Calculated properties

Task: estimate the LAK on r2SCAN geometries result for an O atom (bonded to 2 In and 1 Ga; 3.00 Å from the defect) at an O vacancy with one H 3.0 Å away (charge +1; as H on metal; the missing O was bonded to 2 In and 2 Ga; the metals nearest to the vacant site are In at 2.2 Å, Ga at 2.4 Å, Ga at 2.4 Å, In at 2.8 Å and Ga at 3.4 Å) in amorphous In-Ga oxide (In:Ga = 1:1) (remark: such values missed their lab check; a learned potential made the glass).
Answer: ¹⁷O NMR quadrupolar coupling parameter C_Q 5.58 MHz

Task: estimate the HSE06 on r2SCAN geometries result for an O atom (bonded to 3 In and 1 Zn at 2.11 to 2.18 Å) in a-In–Ga–Zn–O with cation ratio In:Ga:Zn = 4:1:1 (quenched sample no. 7, free of defects) (remark: such values missed their lab check; a learned potential made the glass).
Answer: ¹⁷O NMR quadrupolar coupling parameter C_Q -1.76 MHz